RhF4 adsorbed on the Rh (111) facet / rev-vdW-DF2 / shortest bond from adsorbate Rh to surface Rh 2.36 Å / shortest bond from adsorbate F to surface Rh 2.22 Å / Rh-F bond length within the adsorbate 2.01 Å